Calculated properties

crystal; space group; case; method; remark; result
Hf3Ta2VN6 (hafnium tantalum vanadium nitride); No. 156; -; SevenNet-l3i5 (machine-learned potential); -; incompressibility 286 GPa
ordered PbS0.25Te0.75; No. 166; ordered, space group R3m, 12% unlike pairs; PET-OMat-S (machine-learned potential); -; volume per atom 33.2 Å^3/atom
La3Y2LuO9 (lanthanum yttrium lutetium oxide); No. 156; -; MACE-MPA-0+D3(BJ) (machine-learned potential); without LO-TO splitting; maximum zone-center phonon frequency (no LO-TO splitting) 528 cm^-1
In-Zn-Bi compound InZnBi; No. 8; -; r2SCAN; "doubtful: it relaxed to a cell whose proportions differ from the given one's by over 8%; without LO-TO splitting"; maximum zone-center phonon frequency (no LO-TO splitting) 179 cm^-1